We ran r2SCAN with HSE06 band edges on Ga on Nd's site in BaNdGaO4 (P212121) and found that its E_ZPL (hole capture, initial charge -1) is 3.66 eV, its reorganization energy for hole capture by the q = -1 defect is 1.45 eV, its mean phonon energy of the q → q + 1 hole-capture transition with q = -1 is 43 meV, its classical barrier ΔE_b for non-radiative hole capture in the -1 charge state is 0.84 eV, its luminescence peak if a centre of charge -1 captures a hole radiatively is 2.21 eV and its spectral width of the emission at T = 300 K (h⁺ capture, initial q = -1) is 0.71 eV.
We ran r2SCAN with HSE06 band edges on W on Nb's site in Ca2LaNbO6 (Pc) and found that its E_ZPL (hole capture, initial charge 0) is 4.08 eV.
When Ta-site W in zinc tantalate (ZnTa2O6) (P42/mnm, tetragonal) is calculated with r2SCAN with HSE06 band edges, the E_ZPL (hole capture, initial charge 0) is 3.37 eV, the reorganization energy for hole capture by the q = 0 defect is 1.03 eV, the mean phonon energy of the q → q + 1 hole-capture transition with q = 0 is 76 meV, the Huang–Rhys factor S (lower bound, hole capture, q = 0) is 13.5, the classical barrier ΔE_b for non-radiative hole capture in the 0 charge state is 1.33 eV and the luminescence peak if a centre of charge 0 captures a hole radiatively is 2.34 eV.
We ran r2SCAN+rVV10 with HSE06 band edges on a Te interstitial in ordered CdTe0.2S0.8 (I-4m2, tetragonal) and found that its zero-phonon line for electron capture in charge state +2 is 0.85 eV.